Crystal; Symmetry; Method; Remark; net magnetic moment μ [μB per atom]
ThC; Cm; DFT-r2SCAN; -; 0.00
Mn₃Al₂C; P4₁32; DFT-r2SCAN; -; 0.00
Gd₂UHfO₈; R-3m; DFT-r2SCAN; the magnetic order is undecided; 0.00
Li₄O; P4/nmm; DFT-r2SCAN; -; 0.00
BeGeW₂Te₆; P1; r2SCAN+rVV10; -; 0.00
K₃MnO₃; P2₁/c; DFT-r2SCAN; -; 0.00
SiOF₂; Pnma; r2SCAN+rVV10; -; 0.00
GaSbO₄; P-42₁m; DFT-r2SCAN; -; 0.00
Cu₅GaO₃S; P-3m1; r2SCAN+rVV10; -; 0.00
Mg₃VNiCu; F-43m; DFT-r2SCAN; -; 0.16
Ba₃Ru₂P₄; Fdd2; DFT-r2SCAN; -; 0.00
SrTcO₃; Pm-3m; DFT-r2SCAN; -; 0.00
Zn₆FeRhO₉; P6₃/mmc; r2SCAN+U; -; 0.00
Li₂CoSn₅; I-42d; DFT-r2SCAN; -; 0.00
SrTeF₆; I-4; DFT-r2SCAN; -; 0.00
GeRuO₄; I4₁md; DFT-r2SCAN; -; 0.00